Computed values

At the r2SCAN on HSE06 geometries level, N on O's site next to a vacancy of Ga in β-Ga2O3 (space group C2/m) (charge +3, spin 1/2, on the Ga site with 4 O at a mean 1.84 Å and the O site with 3 Ga at a mean 1.91 Å, about Cs symmetry) shows a total spin population on the Ga atoms of 0.03 electrons, a total spin population on the N atoms of 0.47 electrons and a total spin population on the O atoms of 0.51 electrons. According to DD-PBE0 on HSE06 geometries, the V_Zn–H_i pair in monoclinic IGZO (space group P2/m) (Ga and Zn ordered in rows, charge 0, spin 1/2, about C1 symmetry) (remark: this charge is never the stable one) has a total spin population on the Ga atoms of -0.01 electrons, a total spin population on the H atoms of 0.00 electrons, a total spin population on the In atoms of 0.00 electrons, a total spin population on the O atoms of 1.02 electrons and a total spin population on the Zn atoms of 0.00 electrons. At the r2SCAN on HSE06 geometries level, Ga on N's site in wurtzite GaN (space group P63mc) (charge -1, spin 1/2, about Cs symmetry) shows a total spin population on the Ga atoms of 0.65 electrons and a total spin population on the N atoms of 0.35 electrons.